Calculations on orthorhombic Cu5As (Cmmm) with r²SCAN yield a bulk modulus B of 144 GPa.
With r²SCAN, we obtain for trigonal Pd2LaBaAs2 (P-3m1) a calculated energy band gap of 0.00 eV.
Calculations on trigonal Ni5ErH6 (P3m1) with r²SCAN yield a ρ_calc of 8.08 g/cm³, a decomposition energy (negative if stable) of 93 meV per atom and an electronic DOS g(E_F) of 0.41 per eV per atom.
Calculations on orthorhombic Y2SeS2 (Immm) with strained cells' levels (r2SCAN, without spin-orbit coupling) yield a deformation potential constant for holes of 2.3 eV.
Calculations on Y2ZrN3 (Immm) with r²SCAN yield a shear modulus μ of 147 GPa and an E-modulus of 354 GPa.
With r²SCAN, we obtain for rhombohedral Ru2Ba3O9 (R-3m) a bulk modulus B of 105 GPa.
Calculations on orthorhombic Pt3Si2 (Cmcm) with r²SCAN yield a root mean square Fermi velocity of 7.83 10⁵ m/s, a ħω_p,a of 7.19 eV, a ħω_p,b of 4.77 eV and a plasma frequency ω_p along c of 4.34 eV.
With Boltzmann equation in r2SCAN, we obtain for cubic ordered Ga0.75Al0.25Bi (P-43m) an off-diagonal share of the lattice thermal conductivity at 300 K from r2SCAN Boltzmann transport of 0.48 % and an average frequency-normalised phonon linewidth at 300 K (Boltzmann transport, r2SCAN) of 0.58 %.
Calculations on LaRh3B2 (P6/mmm) with phonons alone in PBEsol, at 300 K yield an electron MFP at 300 K of 5.2 nm.
Calculations on monoclinic Ti3Sr2O8 (C2/m) with HSE06, of the electrons alone, at long wavelengths yield a birefringence Δn of 0.245 and an optical refractive index of 2.002.
With r²SCAN, we obtain for rhombohedral W2Ti2C3 (R-3m) a magnetic moment per atom of 0.00 μ_B/atom.
With r²SCAN, we obtain for perovskite FeSrO3 a mean atomic volume of 11.2 Å^3/atom.